DFT results

- clean, 2×1-reconstructed (001) face of silicon, band of the antisymmetric deformation of SnH3 bonded to Ge (2 modes per cell) at the reacting site after the step SnH4(g) → SnH3* + H* (at neighbouring atoms of two dimers in one row (bare Ge and bare Ge)), 2.4 nm² surface cell: r²SCAN+rVV10 (remark: not checked against measurements; the product may have lower forms) integrated IR absorption intensity per cell, polarised along the surface normal 2.8 km/mol
- S vacancy complexed with NH near the amorphous HfO2/monolayer WS2 interface, located in the single layer of WS2, 1.5 Å off interface #1: r²SCAN+rVV10 (remark: one site in one model; the passivant doesn't stay bonded at the defect; includes a wider rearrangement of the stack; not checked against measurements) passivation reaction energy (negative if exothermic) exchanging atoms with N2 molecules and H2 molecules (Fermi level at mid-gap of monolayer WS2) -3.45 eV, passivation reaction energy (negative if exothermic) from NH3, releasing H2 (Fermi level at mid-gap of monolayer WS2) -2.46 eV
- MgO (Fm-3m), F on O's site next to Li on Mg's site, charge 0, atom: Li with 5 O at 2.00 to 2.16 Å and 1 F at 2.34 Å, part of the defect: r²SCAN ΔSCF (remark: such values missed their lab check, which had only other elements) ΔEB(Li 1s) relative to Li_Mg (q = -1) 0.62 eV, initial-state Li 1s binding-energy shift with respect to the Li_Mg defect with charge -1 0.61 eV, final-state screening term in ΔEB(Li 1s) relative to Li_Mg(q = -1) 0.01 eV
- bixbyite Y2O3, complex of a calcium-for-yttrium substitution and hydrogen at an interstitial site, charge -1, spin 1/2, on the Y site with 6 O at a mean 2.28 Å, about C1 symmetry, nucleus: Y with 6 O at 2.24 to 2.33 Å and 1 H at 2.32 Å, 2.32 Å from the atom with the most spin: HSE06 (remark: this charge is never the stable one; the isotropic part lacks core polarization) ⁸⁹Y principal hyperfine coupling constant (smallest in magnitude) 8.83 MHz, intermediate-magnitude principal value of the ⁸⁹Y hyperfine tensor 9.78 MHz, ⁸⁹Y hyperfine A-tensor eigenvalue of largest magnitude 10.1 MHz